Computed values

Within PBEsol+D3, Si3Ge3N8 in R-3m (remark: doubtful: it includes the strain energy of another functional's geometry) is found to have a ΔE_mix vs. Fd-3m Ge₃N₄ and Fd-3m Si₃N₄ of 90.55 meV per atom.
Within PET-OMAD-S+D3(BJ) (machine-learned potential), the neutral Ga vacancy (site 1 of 4) in ordered GaTe₀.₇₅S₀.₂₅ in #156 (under -2% of biaxial strain in the (0001) plane, 32-atom cell, from the pure elements) is found to have a ΔEf of 1.64 eV.
Within PET-OMAD-S (machine-learned potential), ZrMoN₂ in #187 is found to have a Hill shear modulus of 176.2 GPa, a Young's modulus E in the Hill approximation of 437.4 GPa, a second-order elastic constant C11 of 509.2 GPa, a second-order elastic constant C12 of 143.6 GPa, a second-order elastic constant C13 of 159.1 GPa and a second-order elastic constant C33 of 603.5 GPa.
Measurements on HfO2 (phase not stated) find an electron affinity of 2.5 eV. a HfO₂(010) slab in #29 (10.0 Å film) was studied in revPBE, where its electron affinity equals 3.41 eV.
The (100) surface of Cd2ZnS2Se in I-4m2 (8.1 Å film) was studied in WC (remark: doubtful: it includes the strain energy of another functional's geometry), where its E_surf equals 0.38 J/m2.
Within HSE03, Ag substituting for Mg (site 1 of 3) in Mg4H7F in Amm2 (1 in 8) is found to have a calculated largest gap near EF of 2.642 eV, a calculated energy gap between occupied and unoccupied states of 0.948 eV, a net μ_spin per cell of 1 μ_B and a largest local spin magnetic moment μ_spin of 0.276 μ_B.
Within PBE0, the neutral Si vacancy (site 3 of 13) in GeSi₁₃ in #160 (42-atom cell) (remark: doubtful: the run may have ended in a false, metastable or unconverged electronic or spin state) is found to have a calculated energy gap between occupied and unoccupied states of 0.000 eV, a net μ_spin per cell of 0.500 μ_B and a largest local spin magnetic moment μ_spin of 0.122 μ_B.
A Sn-on-Al substitution in Ga₂AlAsSb₂ in #156 (1 in 4) was studied in PBEsol, where its calculated energy gap between occupied and unoccupied states equals 0.000 eV.
Within r²SCAN, neutral interstitial O in In₂Ga₄P₃Sb₃ in #25 (24-atom cell, from the pure elements) is found to have a ΔEf of -1.80 eV.
Within PBE, the (10-10) surface of Sc2InN3 in P-3m1 (11.2 Å film) is found to have an ionization potential of 3.42 eV.
A sheet of SnSSe in P63mc (2 layers) was studied in HSE06@PBE (remark: doubtful), where its ionization potential equals 6.86 eV.
Within r²SCAN, monoclinic scheelite BiVO₄ (remark: doubtful: it includes the strain energy of another functional's geometry) is found to have a heat of formation of -1.98 eV atom⁻¹.
A sheet of PtSSe in P21/m (2 layers) was studied in LDA, where its electron affinity equals 4.92 eV.
The (010) surface of TiSiN2O in Cc (11.6 Å film) was studied in PBE (remark: doubtful: it includes the strain energy of another functional's geometry), where its E_surf equals 1.49 J/m2.
Within PBE+D3(BJ), the neutral O vacancy (next to 2 Al and 2 In) in InAlO₃ in #155 (40-atom cell, from the pure elements) (remark: doubtful: it includes the strain energy of another functional's geometry) is found to have a ΔEf of 3.20 eV.
Within HSE06, the (010) surface of Mg2STe in Cm (8.7 Å film) is found to have a calculated minimum vertical band gap of 3.198 eV.
Within PBE, P substituting for Te in wurtzite MgTe in P63mc (1 in 18) (remark: doubtful: it includes the strain energy of another functional's geometry) is found to have a substitutional energy of 2.13 eV.
Within HSE06+D3(BJ)-ATM, Cs₂TiBrCl₅ in #107 is found to have a calculated bandgap energy of 3.06 eV.
A (110) film of SiO2 (about 9 Å thick) was studied in PBEsol, where its electron affinity equals 4.23 eV.
Within PBEsol, CrGe2Se2S in Immm is found to have a magnetic moment of 0.67 μ_B/atom.
Within PBE, a ZrGeSb(100) slab in #129 (5.7 Å film) (remark: doubtful: it includes the strain energy of another functional's geometry) is found to have an E_surf of 1.39 J/m2.
Within r²SCAN, spinel CdIn2O4 in Fd-3m is found to have a calculated bandgap energy of 1.57 eV.
Cd4Se3Te in P3m1 was studied in r²SCAN, where its unit-cell parameter a equals 4.417 Å and its unit cell dimension c equals 14.42 Å.
Within PBE, Al₅InP₅As in #146 is found to have a mass per unit volume of 3.002 g cm⁻³, a nearest-neighbor distance averaged over all atoms of 2.404 Å, a unit-cell parameter a of 6.859 Å, a unit cell dimension c of 19.53 Å, an average bond length from In to its 4 closest atoms of 2.555 Å and an average bond length from Al to its 4 closest atoms of 2.407 Å.